Computed values

[PBEsol] GaAl2As3 (space group Pmn21): incompressibility = 71 GPa
[SevenNet-0 (machine-learned potential)] MnP-type NiGe, uniaxial [010] strain of +3%: strain energy per atom = 1.801 meV/atom, uniaxial normal stress (compression negative) = 1.522 GPa
[MACE-MPA-0 (machine-learned potential)] Ta5Hg (space group P4/mmm), on the lattice of Zr5Hg: lowest ω_opt(Γ) (< 0 if imaginary) = -41.13 cm-1
[PET-OMat-S (machine-learned potential)] ZrTa2Rh9 (space group P-3m1) (remark: without LO-TO splitting): highest phonon wavenumber at q = 0 (without LO–TO splitting) = 238 cm-1